Simulation summary

crystal, symmetry, system, theory, mean atomic volume [Å³/atom]
LiLuSi, P-62m, spin polarization neglected, DFT-r2SCAN, 18.7
TiFeB4, P6/mmm, -, DFT-r2SCAN, 8.0
rocksalt neptunium monotelluride, -, -, r²SCAN+rVV10, 30.8
Na2Cd2O3, C2, -, DFT-r2SCAN, 14.6